Simulation summary

Crystal  Symmetry  Case  Theory  Remark  Top optical phonon [cm-1]
ordered In₀.₁₂₅Ga₀.₈₇₅P  #160  -  r²SCAN  without LO-TO splitting  393
Cu₃Au₂Sn  #12  -  PBEsol  without LO-TO splitting  197
ordered In₀.₂₅Al₀.₇₅As₀.₂₅Sb₀.₇₅  #160  in the GaAl₃AsSb₃ lattice  r²SCAN  without LO-TO splitting  372
HgZnSe2  P-4m2  -  PET-MAD-S 1.6+D3(BJ) (machine-learned potential)  without LO-TO splitting  208
Hf2C  P-3m1  on the lattice of Ta2C  r²SCAN  without LO-TO splitting  642
TiSiO₄  #88  -  SevenNet-0 (machine-learned potential)  without LO-TO splitting  870
Th₂N₂Se  #164  uniaxial strain ∥ [11̄00]: +2%, transverse dimensions constant  PBEsol  without LO-TO splitting  486
NaRa₂O₆Br  #225  -  PET-MAD-S 1.6+D3(BJ) (machine-learned potential)  without LO-TO splitting  677
CsNaMoCl6  P312  -1.2% biaxial strain in the (0001) plane  r²SCAN  without LO-TO splitting  326
SrCr2C2  I4/mmm  +1% biaxial strain in the (001) plane  N12  without LO-TO splitting  625
Fe₃Zn  #187  -  MACE-MPA-0 (machine-learned potential)  without LO-TO splitting  187
VMo₂TaS₈  #25  [010]–[100] shear strain: +1.5%  r2SCAN+D3(BJ)  without LO-TO splitting  430